Calculated properties

amorphous In-Ga-Zn oxide (In:Ga:Zn = 3:2:1), In atom (with a share of the trapped electrons; neighbours O at 2.21, 2.24, 2.27, 2.37, 2.39 and 2.41 Å; nearest metal In at 2.86 Å; 3.55 Å from the defect) at an O vacancy holding one H (charge -1; as H on metal; the missing O was bonded to 2 In and 1 Zn; nearest metals In at 2.0 Å, Zn at 2.3 Å, In at 2.5 Å, Ga at 2.8 Å and Ga at 3.4 Å)
functional: DFT (r2SCAN)
remark: not checked against measurements; a learned potential made the glass; it may ionize in a larger cell; metals trap two of the electrons, and in HSE06 such forms are almost never as stable as charge +1; without the cell's charged background, about 0.2 eV higher per unit of positive charge; with the core hole its sign may differ
initial-state In 1s binding-energy shift (relative to its element's mean in the defect-free film): 0.43 eV
initial-state In 1s binding-energy shift (relative to the same atom without the defect): 0.18 eV